Simulation summary

With phonons alone in r2SCAN, at 300 K, we obtain for Ba3Ag3Zn [No. 12] a r2SCAN electron mean free path at room temperature of 5.0 nm.

With r2SCAN+U, we obtain for Cu11Nb6O26 [No. 2] (remark: without scattering by spins) a lattice thermal conductivity along the a axis at room temperature from the Boltzmann transport equation with r2SCAN+U of 3.04 W/(m·K), a lattice thermal conductivity along the b axis at room temperature (BTE, r2SCAN+U) of 2.61 W/(m·K), a κL along c at room temperature (r2SCAN+U, phonon BTE) of 3.66 W/(m·K), a lattice thermal conductivity along the most conductive direction at room temperature (BTE, r2SCAN+U) of 3.67 W/(m·K) and an average lattice thermal conductivity of the isotopically pure crystal at room temperature (BTE, r2SCAN+U) of 3.08 W/(m·K).

With DFT-r2SCAN, we obtain for Nb5S4 [No. 87] a theoretical density of 6.33 g cm⁻³, an energy relative to the most stable decomposition products of 12 meV atom⁻¹, an E_coh per atom of 5.91 eV atom⁻¹ and a DOS at the Fermi level of 0.53 per eV per atom.

With DFT-r2SCAN, we obtain for Ti4GeN3 [No. 194] a K0 of 225 GPa.

Calculations on SrGeN [No. 129] with r2SCAN+rVV10 yield a heat of formation of -0.74 eV atom⁻¹.

With r2SCAN, intrinsic part, bands filled at 300 K, we obtain for Ba2Bi3 [Immm] a r²SCAN intrinsic SHC for a spin current polarized along its flow direction of 233 ħ/e S/cm and a r2SCAN SHC of 66 ħ/e S/cm.

With r2SCAN, for the best-conducting or the mean polarisation, we obtain for HfCuGeAs [No. 129] (remark: above a zero of ε1 at 1.53 eV that is too damped to count) a lowest plasmon energy for the electric field along the most conductive direction or averaged over directions of 18.45 eV.

Calculations on Ca3Tl4 [No. 148] with DFT-r2SCAN yield a superconducting gap variation over the Fermi surface (r2SCAN) of 23 %, a clean-limit coherence length (r2SCAN) of 422 nm, a London magnetic penetration depth of the defect-free crystal from r2SCAN of 62 nm, a λ × mean-squared phonon energy of 45.2 meV² and an Allen-Dynes logarithmic average frequency ωln calculated with the r2SCAN functional of 5.3 meV.